Calculated properties

With RPBE//rev-vdW-DF2, we obtain for the elementary step cyclo[CCHCH(O)CH2CH2CH]* + O* -> cyclo[CCCH2CH2CH(O)CH]* + OH* on the Ru(0001) surface (remark: not checked against measurements) a reaction energy (each species adsorbed separately) of 0.60 eV.

With optB88-vdW//rev-vdW-DF2, we obtain for CH3OH(a) → CH2OH(a) + H(a) on the Rh(111) facet (remark: not checked against measurements) a reaction energy (each species adsorbed separately) of -0.04 eV.

Calculations on the reaction Si-O + H2S → Si-SH + H-O of one molecule with one Si-O bond in amorphous SiO2 (at one 1.62 Å bond picked as typical, with the attacked Si bonded to 4 O, and the leaving O to 2 Si at an angle of 128° to the bond) with rev-vdW-DF2 on r2SCAN+rVV10 geometries (remark: the same calculation in r2SCAN+rVV10 missed its lab check on reaction energies; a learned potential made the glass) yield a reaction energy (from the free gas and the empty glass, negative if favourable) of 1.34 eV.

Calculations on the reaction NH3* + Br* → NH2* + HBr* on Mo(110) precovered with 3.6 Br per nm² (1.12 nm² cell) with RPBE//rev-vdW-DF2 (remark: not checked against measurements) yield a reaction energy (each species adsorbed separately) of 1.62 eV.